Simulation summary

a GaGe₁₄Sb(111) slab in F4̄3m, #216 was studied in r²SCAN, where its surface energy γ equals 1.02 J/m².